With RPBE ΔSCF on r²SCAN+rVV10 geometries, we obtain for a surface Ta atom (bonded to 3 N, and to O of the adsorbate; level with the adsorbate-free surface's top heavy atom; one of 3 alike) beside reacted iPrOH (split into C3H7O (on Ta) and H (on Ta)) on bare θ-TaN(0001), ending in Ta (coverage 1.12 per nm²) (remark: its lab check passed, but had no case like this; the surface is metastable, as it has a lower form; other products may be lower) a core-level Ta 4f7/2 binding-energy shift (relative to the substrate's own line) of -0.52 eV.
With r²SCAN ΔSCF on r²SCAN+rVV10 geometries, we obtain for a Ta atom (in Cl4Ta; bonded to 4 Cl, and to 2 O of the surface) of reacted TaCl5 (split into Cl4Ta (on O and Zn) and Cl (on Zn)) on hydroxylated wurtzite ZnO(0001) with a bridging OH density of 5.6 × 10¹⁴ cm⁻² (coverage 0.92 per nm²) (remark: not checked against measurements; the slab has an unscreened polarization field; other products may be lower; less sure, as electrons probably drifted into a level that the hole pulls down; less sure for a transition metal in a compound) a core-level Ta 4f7/2 binding-energy shift (relative to Ta bonded to 5 Cl in gaseous TaCl5) of -4.27 eV and a final-state (screening) part of the Ta 4f7/2 shift (relative to Ta bonded to 5 Cl in gaseous TaCl5) of -1.06 eV.